Simulation summary

| crystal | functional | remark | work of separation [J/m²] |
|---|---|---|---|
| Σ67 (337)[1-10] symmetric tilt grain boundary in rock-salt TiC | GGA-PBEsol | not checked against measurements | 4.71 |
| Σ21 (541)[-111] symmetric tilt grain boundary in diamond-cubic Si | r²SCAN | not checked against measurements; may depend on the cell's size | 2.84 |
| Σ55 (756)[11-2] symmetric tilt grain boundary in bcc Ta | GGA-PBEsol | not checked against measurements | 4.48 |
| Σ = 3 asymmetrical [1-10] tilt boundary (441)/(225) in b.c.c. molybdenum | GGA-PBEsol | not checked against measurements | 5.06 |